DFT results

| formula | space group | case | method | electron affinity [eV] |
|---|---|---|---|---|
| GdPS | Pnma | (001) surface, ending in S over S and Gd, from the bulk band edges | HSE06 | 4.9 |
| orthorhombic KCN | Pmmn, No. 59 | (0 1 0) face, terminated by KCN over KCN, from the bulk band edges | HSE06 | 0.4 |